Computed values

formula & space group & case & experiment & method & remark & result \\
\hline
Y$_2$PdAs$_2$(10$\bar{1}$0) surface & P6$_3$mc & t$_{film}$ = 7.4 Å & - & DFT (r2SCAN) & - & work function 3.61 eV \\
Na$_3$Cu$_2$SbO$_6$ & C2/m & Bi-for-Cu substitution (Bi$_\text{Cu}$), 1 out of 6 & - & HSE12s & not the ground state & calculated gap between filled and empty levels 0.000 eV; net spin moment of the cell 4 μB; largest spin moment on one atom 0.812 μB \\
CdZn$_4$S$_3$Te$_2$(010) surface & Imm2 & t$_{film}$ = 8.1 Å & - & optPBE-vdW & - & electron affinity 4.14 eV \\
CsCl-type uranium monoarsenide & - & - & UAs (rock-salt, Fm-3m): ordered moment 1.93 μB (for U, neutron scattering) & HSEsol & - & density of states within about 0.2 eV of the Fermi level 0.495 states/eV per atom; spin polarisation near the Fermi level 65.54 %; largest spin moment on one atom 2.414 μB \\
plumbous chloride & - & film, in (001) orientation,, approx. thickness 9 Å, F instead of the outermost Cl & - & HSE06@PBE & - & electron affinity 2.27 eV \\
Na2MnSiSe4 & P-4 & neutral Si vacancy, 32-atom cell & - & RS-DDH & - & calculated widest gap near the Fermi level 1.713 eV; calculated gap between filled and empty levels 1.047 eV; net spin moment of the cell 0.000 μB; largest spin moment on one atom 4.058 μB \\
Y5RuCu4 & P4/mmm & - & - & hybrid DFT (HSE06) & doubtful: it includes the strain energy of another functional's geometry & formation energy -0.31 eV/atom \\
La$_3$Pd$_6$Zn$_2$Al(10$\bar{1}$0) surface & P$\bar{3}$m1 & t$_{film}$ = 4.9 Å & - & WC & - & work function 3.65 eV \\
In$_3$GaAl$_4$As$_8$ & Pm & - & - & DD-r²SCANH & - & calculated widest gap near the Fermi level 1.710 eV; calculated gap between filled and empty levels 1.710 eV \\
Ag$_2$AuVTe$_4$ & P$\bar{4}$2m & - & - & DSH & - & median energy of the optical transitions 4.693 eV \\
In$_7$GaTe$_4$Se$_4$ & Pm & S-for-Te substitution (S$_\text{Te}$) (site 1 of 4), 1 out of 8 & - & HISS & - & calculated widest gap near the Fermi level 1.171 eV; calculated gap between filled and empty levels 1.171 eV \\
InGa3Se3S & - & Zn substituting for Ga (next to 1 In, 1 S and 2 Se) in a sheet, 1 in 12 & - & optPBE-vdW & doubtful & electron affinity 5.61 eV \\